Computed values

Formula	System	Functional	Remark	Result
Ge(100)-(2×1), with one H on each dimer atom	surface Ge atom (bonded to H and 2 Ge, and to In of the adsorbate; 0.2 Å above the adsorbate-free surface's top heavy atom) beside reacted InMe3 (split into C2H6In (on Ge) and CH3 (on Ge)), coverage 0.78 per nm²	PBEsol ΔSCF on r2SCAN+rVV10 geometries	its lab check passed, but had no case like this; a 3p hole stands in for the 3d one; other products may be lower	Ge 3d5/2 core-level binding energy (CLBE, from the surface's pre-adsorption vacuum level, aligned to one measured peak) 33.63 eV; EB(Ge 3d5/2) − EB(substrate Ge 3d5/2) -0.08 eV
uncovered (100) face of Si₀.₅Ge₀.₅, reconstructed into asymmetric dimers with primitive (2×2) periodicity	surface Ge atom (bonded to 2 Si and Ge, and to S of the adsorbate; 0.5 Å below the adsorbate-free surface's top heavy atom) beside reacted SF6 (split into F3S (on Ge), F (on Ge) and 2 × F (on Si)), surface coverage 0.82 nm⁻²	PBEsol ΔSCF on r2SCAN+rVV10 geometries	its lab check passed, but had no case like this; one random arrangement of the alloy; a 3p hole stands in for the 3d one; other products may be lower	Ge 3d5/2 core-level binding energy (CLBE, from the surface's pre-adsorption vacuum level, aligned to one measured peak) 34.38 eV; EB(Ge 3d5/2) − EB(substrate Ge 3d5/2) 0.45 eV
pristine (010) facet of Pnma NiSi (smallest lattice constant b)	Ge atom (bonded to 4 Cl, and to Si of the surface) of intact adsorbed GeCl4, surface coverage 0.89 nm⁻²	PBEsol ΔSCF on r2SCAN+rVV10 geometries	its lab check passed, but had no case like this; the thin slab distorts; the surface is metastable, as it has a lower form; partly dissociated, with a bond stretched by over 18%; a 3p hole stands in for the 3d one; at best metastable, as a reacted form is lower	Ge 3d5/2 BE (vs. EF, one-point calibration to experiment) 30.39 eV